First-principles data

1. HgZn2S3 [R3m]: PET-OMat-S+D3(BJ) (machine-learned potential) (remark: without LO-TO splitting) highest phonon wavenumber at q = 0 (without LO–TO splitting) 338 cm-1
2. cubic Al3Ti: EAM (force field) (remark: without LO-TO splitting) highest phonon wavenumber at q = 0 (without LO–TO splitting) 290 cm-1
3. Mg2LaZnP3 [P63/mmc]: r2SCAN volume per atom 22.7 A^3/atom
4. monoclinic Li4O6SnTi [C2/m, #12]: r2SCAN (remark: doubtful: the cell and its end members may not have kept one structure) enthalpy of mixing ΔH_mix from the Cmmm end members Li2SnO3 and Li2TiO3 23.07 meV per atom
5. trigonal BiCdI6Rb [P312, #149], at p = 3 GPa: r2SCAN (remark: without LO-TO splitting) highest phonon wavenumber at q = 0 (without LO–TO splitting) 142 cm-1
6. hexagonal AuIrLa [P-6m2, #187]: PBEsol formation energy from the elements -0.40 eV atom⁻¹
7. chalcopyrite-type P2SiZn, +1.6% strain along [100], no Poisson relaxation: LDA computed band gap 1.17 eV; vs experimental value: unstrained P2SiZn (I-42d): band gap 2.2 eV (approximate value)
8. tetragonal GaSr5 [P4/mmm, #123], with the lattice vectors of Ca5Ga: PBEsol (remark: doubtful) phonon-induced electrical resistivity in the c direction at 300 K 293.4 μΩ cm